Calculations on a (11-20) slab of ordered LiTa0.5Nb0.5O3 (space group No. 148) (10.3 Å slab) with PBE0@PBE yield a VBM depth below vacuum of 8.57 eV.
With LDA, we obtain for a sheet of In3GaSe4 (space group P21/m) (1 layer) (remark: doubtful) a VBM depth below vacuum of 6.01 eV.
With LDA, we obtain for a two-dimensional crystal of BiBr3 (bismuth bromide) (space group No. 12) (1-layer) a VBM depth below vacuum of 7.08 eV.
With rev-vdW-DF2, we obtain for a two-dimensional crystal of MoSSe (space group No. 164) (1-layer) (remark: doubtful) a VBM depth below vacuum of 5.48 eV.
With PBEsol, we obtain for a (11-20) slab of ordered AlP0.25As0.5Sb0.25 (space group No. 160) (10.2 Å slab) a VBM depth below vacuum of 5.02 eV.
With PBEsol+U+D3, we obtain for the (0001) surface of AgCu3O2 (space group R-3m) (12.3 Å film) a VBM depth below vacuum of 5.49 eV.
With PBEsol, we obtain for a (100) slab of ordered Mg0.4Zn0.6Te (space group No. 44) (8.8 Å slab) a VBM depth below vacuum of 5.46 eV.
With r2SCAN, we obtain for a (110) slab of LiGaSe2 (lithium gallium selenide) (space group No. 122) (10.4 Å slab) a VBM depth below vacuum of 6.28 eV.